{"formula": "Sr2AlNbO6", "sg": "P4/mmm", "xc": "SCAN+rVV10", "mean electron effective mass [electron masses]": 0.43}
{"formula": "Cs4BeP2 (cesium beryllium phosphide)", "sg": "#166", "xc": "DFT-PBEsol", "mean electron effective mass [electron masses]": 0.33}
{"formula": "Ba4AsSe2I", "sg": "P2/m", "xc": "DFT (r2SCAN)", "mean electron effective mass [electron masses]": 0.41}
{"formula": "Rb4HCl2Br", "sg": "#10", "xc": "DFT (r2SCAN)", "remark": "doubtful", "mean electron effective mass [electron masses]": 1.46}
{"formula": "W2SeS2Te", "sg": "#1", "xc": "rVV10", "remark": "doubtful: it relaxed to a cell whose proportions differ from the given one's by over 8%", "mean electron effective mass [electron masses]": 0.54}
{"formula": "MgGeP2O8", "sg": "#12", "xc": "MGGAC", "mean electron effective mass [electron masses]": 0.57}
{"formula": "KPO3", "sg": "R3m", "xc": "DFT (r2SCAN)", "mean electron effective mass [electron masses]": 0.64}
{"formula": "CsRbTe2", "sg": "Pmc21", "xc": "DFT (r2SCAN)", "mean electron effective mass [electron masses]": 1.07}